DFT results

At the HSE06 on r2SCAN+rVV10 geometries level, charge-compensated Al-doped tetragonal ZrO2 (P42/nmc) with Al on 6.25% of cation sites and vacancies on 1.56% of O sites (ε_xx = ε_yy = -3% referred to the polar phase's (001) plane, this phase's own lowest-energy orientation, one SQS realization, Zr30Al2O63) (remark: not checked against measurements) shows a HOMO energy relative to the polar Pca2_1 film, anion-aligned of -0.23 eV and a CBO with respect to the polar Pca21 film, aligned at the anions of -0.09 eV. At the HSE06 on r2SCAN+rVV10 geometries level, monoclinic (P21/c) HfO2 with Al on 6.25% of the cation sites and compensating vacancies on 1.56% of the O sites (clamped to the polar phase's (111) plane at +1% biaxial strain, in its own lowest orientation, one quasi-random Hf30Al2O63 cell) (remark: not checked against measurements; the monoclinic phase is strongly distorted) shows a HOMO energy relative to the polar Pca2_1 film, anion-aligned of -0.17 eV and a CBO with respect to the polar Pca21 film, aligned at the anions of 0.35 eV. According to HSE06 on r2SCAN+rVV10 geometries, m-phase ZrO2 (P21/c) containing yttrium at 6.25% and tantalum at 6.25% of all cations (ε_xx = ε_yy = +2% referred to the polar phase's (001) plane, this phase's own lowest-energy orientation, one SQS realization, Zr28Y2Ta2O64) (remark: not checked against measurements) has a HOMO energy relative to the polar Pca2_1 film, anion-aligned of 0.05 eV and a CBO with respect to the polar Pca21 film, aligned at the anions of -0.13 eV. According to HSE06 on r2SCAN+rVV10 geometries, tetragonal P42/nmc ZrO2 with Ce substituting 6.25% of the cations (ε_xx = ε_yy = -2% referred to the polar phase's (111) plane, this phase's own lowest-energy orientation, one SQS realization, Zr30Ce2O64) (remark: not checked against measurements) has a HOMO energy relative to the polar Pca2_1 film, anion-aligned of -0.17 eV and a CBO with respect to the polar Pca21 film, aligned at the anions of 0.04 eV. According to HSE06 on r2SCAN+rVV10 geometries, charge-compensated Al-doped tetragonal Hf0.5Zr0.5O2 (P42/nmc) with Al on 6.25% of cation sites and vacancies on 1.56% of O sites (ε_xx = ε_yy = +2% referred to the polar phase's (111) plane, this phase's own lowest-energy orientation, one SQS realization, Hf15Zr15Al2O63) (remark: not checked against measurements; the tetragonal cell is distorted, and is tetragonal only on average) has a HOMO energy relative to the polar Pca2_1 film, anion-aligned of -0.10 eV and a CBO with respect to the polar Pca21 film, aligned at the anions of 0.46 eV. According to HSE06 on r2SCAN+rVV10 geometries, Mg-doped antipolar orthorhombic Pbca HfO2 with 3.12% Mg on the cation sites and 1.56% charge-compensating O vacancies on the O sites (ε_xx = ε_yy = +2% referred to the polar phase's (111) plane, this phase's own lowest-energy orientation, one SQS realization, Hf31MgO63) (remark: not checked against measurements) has a HOMO energy relative to the polar Pca2_1 film, anion-aligned of -0.06 eV and a CBO with respect to the polar Pca21 film, aligned at the anions of 0.02 eV. At the HSE06 on r2SCAN+rVV10 geometries level, Y-doped polar orthorhombic Hf0.5Zr0.5O2 (Pca2₁) with Y on 6.25% of cation sites and charge-compensating vacancies on 1.56% of O sites (ε_xx = ε_yy = -1% referred to the polar phase's (001) plane, this phase's own lowest-energy orientation, one SQS realization, Hf15Zr15Y2O63) (remark: not checked against measurements) shows a HOMO energy relative to the polar Pca2_1 film, anion-aligned of 0.00 eV and a CBO with respect to the polar Pca21 film, aligned at the anions of 0.00 eV. According to HSE06 on r2SCAN+rVV10 geometries, titanium-doped Hf0.5Zr0.5O2, antipolar orthorhombic phase (Pbca), dopant concentration 6.25% of cation sites (ε_xx = ε_yy = 0% referred to the polar phase's (111) plane, this phase's own lowest-energy orientation, one SQS realization, Hf15Zr15Ti2O64) (remark: not checked against measurements) has a HOMO energy relative to the polar Pca2_1 film, anion-aligned of -0.11 eV and a CBO with respect to the polar Pca21 film, aligned at the anions of -0.14 eV. According to HSE06 on r2SCAN+rVV10 geometries, antipolar orthorhombic (Pbca) Hf0.5Zr0.5O2 with La on 6.25% of the cation sites and compensating vacancies on 1.56% of the O sites (clamped to the polar phase's (111) plane at -1% biaxial strain, in its own lowest orientation, one quasi-random Hf15Zr15La2O63 cell) (remark: not checked against measurements) has a HOMO energy relative to the polar Pca2_1 film, anion-aligned of -0.02 eV and a CBO with respect to the polar Pca21 film, aligned at the anions of 0.05 eV. According to HSE06 on r2SCAN+rVV10 geometries, O-deficient, Ca-doped monoclinic Hf0.5Zr0.5O2 (P21/c), 3.12% of cation sites holding Ca and 1.56% of O sites empty for charge neutrality (ε_xx = ε_yy = -1% referred to the polar phase's (111) plane, this phase's own lowest-energy orientation, one SQS realization, Zr16Hf15CaO63) (remark: not checked against measurements; the monoclinic phase is strongly distorted) has a HOMO energy relative to the polar Pca2_1 film, anion-aligned of -0.05 eV and a CBO with respect to the polar Pca21 film, aligned at the anions of 0.21 eV. At the HSE06 on r2SCAN+rVV10 geometries level, Gd-doped antipolar orthorhombic Pbca ZrO2 with 6.25% Gd on the cation sites and 1.56% charge-compensating O vacancies on the O sites (ε_xx = ε_yy = +3% referred to the polar phase's (001) plane, this phase's own lowest-energy orientation, one SQS realization, Zr30Gd2O63) (remark: not checked against measurements; 4f levels left out) shows a HOMO energy relative to the polar Pca2_1 film, anion-aligned of -0.02 eV and a CBO with respect to the polar Pca21 film, aligned at the anions of -0.02 eV. At the HSE06 on r2SCAN+rVV10 geometries level, O-deficient, Gd-doped monoclinic Hf0.5Zr0.5O2 (P21/c), 6.25% of cation sites holding Gd and 1.56% of O sites empty for charge neutrality (ε_xx = ε_yy = +3% referred to the polar phase's (111) plane, this phase's own lowest-energy orientation, one SQS realization, Hf15Zr15Gd2O63) (remark: not checked against measurements; 4f levels left out) shows a HOMO energy relative to the polar Pca2_1 film, anion-aligned of -0.12 eV and a CBO with respect to the polar Pca21 film, aligned at the anions of 0.28 eV. According to HSE06 on r2SCAN+rVV10 geometries, tetragonal P42/nmc ZrO2 with Ge substituting 6.25% of the cations (ε_xx = ε_yy = +1% referred to the polar phase's (001) plane, this phase's own lowest-energy orientation, one SQS realization, Zr30Ge2O64) (remark: not checked against measurements; the tetragonal cell is distorted, and is tetragonal only on average) has a HOMO energy relative to the polar Pca2_1 film, anion-aligned of -0.13 eV and a CBO with respect to the polar Pca21 film, aligned at the anions of 0.29 eV. At the HSE06 on r2SCAN+rVV10 geometries level, tetragonal P42/nmc HfO2 with Ce substituting 6.25% of the cations (ε_xx = ε_yy = -1% referred to the polar phase's (111) plane, this phase's own lowest-energy orientation, one SQS realization, Hf30Ce2O64) (remark: not checked against measurements; the tetragonal cell is distorted, and is tetragonal only on average) shows a HOMO energy relative to the polar Pca2_1 film, anion-aligned of -0.19 eV and a CBO with respect to the polar Pca21 film, aligned at the anions of -0.03 eV. According to HSE06 on r2SCAN+rVV10 geometries, centrosymmetric orthorhombic HfO2 (Pbcn) (+2% biaxial strain relative to the polar phase's (001) plane, lowest-energy orientation for this phase) (remark: not checked against measurements) has a HOMO energy relative to the polar Pca2_1 film, anion-aligned of -0.13 eV and a CBO with respect to the polar Pca21 film, aligned at the anions of -0.16 eV. At the HSE06 on r2SCAN+rVV10 geometries level, tetragonal (P42/nmc) Hf0.5Zr0.5O2 with Ge on 6.25% of the cation sites (clamped to the polar phase's (111) plane at -1% biaxial strain, in its own lowest orientation, one quasi-random Hf15Zr15Ge2O64 cell) (remark: not checked against measurements; the tetragonal cell is distorted, and is tetragonal only on average) shows a HOMO energy relative to the polar Pca2_1 film, anion-aligned of -0.12 eV and a CBO with respect to the polar Pca21 film, aligned at the anions of 0.24 eV. At the HSE06 on r2SCAN+rVV10 geometries level, antipolar orthorhombic (Pbca) ZrO2 with Ba on 3.12% of the cation sites and compensating vacancies on 1.56% of the O sites (clamped to the polar phase's (001) plane at -2% biaxial strain, in its own lowest orientation, one quasi-random Zr31BaO63 cell) (remark: not checked against measurements) shows a HOMO energy relative to the polar Pca2_1 film, anion-aligned of -0.17 eV and a CBO with respect to the polar Pca21 film, aligned at the anions of -0.21 eV. According to HSE06 on r2SCAN+rVV10 geometries, titanium-doped ZrO2, antipolar orthorhombic phase (Pbca), dopant concentration 6.25% of cation sites (ε_xx = ε_yy = -3% referred to the polar phase's (001) plane, this phase's own lowest-energy orientation, one SQS realization, Zr30Ti2O64) (remark: not checked against measurements) has a HOMO energy relative to the polar Pca2_1 film, anion-aligned of -0.19 eV and a CBO with respect to the polar Pca21 film, aligned at the anions of -0.23 eV. According to HSE06 on r2SCAN+rVV10 geometries, HfO2 (Pca2₁) doped with Si at 6.25% of the cation sublattice (ε_xx = ε_yy = +2% referred to the polar phase's (111) plane, this phase's own lowest-energy orientation, one SQS realization, Hf30Si2O64) (remark: not checked against measurements; the polar phase is strongly distorted; the best-oriented polar phase is strongly distorted) has a HOMO energy relative to the polar Pca2_1 film, anion-aligned of 0.00 eV and a CBO with respect to the polar Pca21 film, aligned at the anions of 0.00 eV. According to HSE06 on r2SCAN+rVV10 geometries, Sr-doped polar orthorhombic ZrO2 (Pca2₁) with Sr on 3.12% of cation sites and charge-compensating vacancies on 1.56% of O sites (ε_xx = ε_yy = +3% referred to the polar phase's (111) plane, this phase's own lowest-energy orientation, one SQS realization, Zr31SrO63) (remark: not checked against measurements) has a HOMO energy relative to the polar Pca2_1 film, anion-aligned of 0.00 eV and a CBO with respect to the polar Pca21 film, aligned at the anions of 0.00 eV. At the HSE06 on r2SCAN+rVV10 geometries level, O-deficient, Ca-doped monoclinic HfO2 (P21/c), 3.12% of cation sites holding Ca and 1.56% of O sites empty for charge neutrality (ε_xx = ε_yy = 0% referred to the polar phase's (001) plane, this phase's own lowest-energy orientation, one SQS realization, Hf31CaO63) (remark: not checked against measurements) shows a HOMO energy relative to the polar Pca2_1 film, anion-aligned of -0.05 eV and a CBO with respect to the polar Pca21 film, aligned at the anions of 0.19 eV. According to HSE06 on r2SCAN+rVV10 geometries, Mg-doped antipolar orthorhombic Pbca ZrO2 with 3.12% Mg on the cation sites and 1.56% charge-compensating O vacancies on the O sites (ε_xx = ε_yy = 0% referred to the polar phase's (111) plane, this phase's own lowest-energy orientation, one SQS realization, Zr31MgO63) (remark: not checked against measurements) has a HOMO energy relative to the polar Pca2_1 film, anion-aligned of -0.10 eV and a CBO with respect to the polar Pca21 film, aligned at the anions of -0.04 eV. At the HSE06 on r2SCAN+rVV10 geometries level, O-deficient, Sr-doped monoclinic HfO2 (P21/c), 3.12% of cation sites holding Sr and 1.56% of O sites empty for charge neutrality (ε_xx = ε_yy = -3% referred to the polar phase's (001) plane, this phase's own lowest-energy orientation, one SQS realization, Hf31SrO63) (remark: not checked against measurements) shows a HOMO energy relative to the polar Pca2_1 film, anion-aligned of -0.09 eV and a CBO with respect to the polar Pca21 film, aligned at the anions of 0.02 eV. According to HSE06 on r2SCAN+rVV10 geometries, ZrO2, tetragonal, S.G. P42/nmc (+1% biaxial strain relative to the polar phase's (001) plane, lowest-energy orientation for this phase) (remark: not checked against measurements) has a HOMO energy relative to the polar Pca2_1 film, anion-aligned of -0.17 eV and a CBO with respect to the polar Pca21 film, aligned at the anions of 0.05 eV.